{"compound": "Bi3GeInTe7", "space_group": "P3m1", "method": "rev-vdW-DF2", "density [g/cm³]": 7.234, "mean distance to the nearest neighbour [Å]": 3.042, "lattice constant a [Å]": 4.360, "lattice constant c [Å]": 23.81, "mean distance from the In site to its 6 nearest neighbours [Å]": 3.048}